Calculations on the TS of the protolysis MoO2Br2(g) + CH3CH2OH(g) → MoO2(CH3CH2O)Br(g) + HBr(g) (singlet reaction channel) with ωB97X-D3(BJ) yield a bond-breaking Mo···Br distance of 2.97 angstrom, a Mayer bond order of the scissile molybdenum–bromine bond of 0.40, a bond-breaking H···O distance of 1.34 angstrom, a Mayer bond order of the scissile hydrogen–oxygen bond of 0.26, a d(Mo–O) of the forming bond of 1.96 angstrom and a Mayer bond order of the forming Mo-O bond of 0.67.